Simulation summary

1. zinc-blende GaAs in F-43m, As on Ga's site, charge +1, spin 1/2, about Td symmetry, nucleus: As with 4 Ga at 2.45 to 2.46 Å, 3.94 Å from the atom with the most spin, mean of 12 alike: HSE06 quadrupole coupling eQVzz/h of ⁷⁵As 9.56 MHz, field-gradient asymmetry η 0.05, net spin on the atom (in its Voronoi cell) 0.010 electrons, net s spin on the atom (in its PAW sphere) 0.001 electrons, net p spin on the atom (in its PAW sphere) 0.004 electrons